Calculations on orthorhombic Sn<sub>3</sub>Si<sub>2</sub>Ge (Imm2) with r2SCAN (remark: without LO-TO splitting) yield a top zone-centre optical mode of 383 cm⁻¹.

With r2SCAN, we obtain for orthorhombic TiGaSi (Cmcm) ((001) in-plane biaxial strain of +2.4%, no out-of-plane cell relaxation) (remark: without LO-TO splitting) a top zone-centre optical mode of 384 cm⁻¹.

Calculations on spinel cadmium gallium oxide with HSE06 (remark: without LO-TO splitting) yield a top zone-centre optical mode of 726 cm⁻¹.

Calculations on tetragonal CaRuO<sub>4</sub> (I4<sub>1</sub>/a) (+0.5% equibiaxial strain in (001)) with HSE06 (remark: without LO-TO splitting) yield a top zone-centre optical mode of 872 cm⁻¹.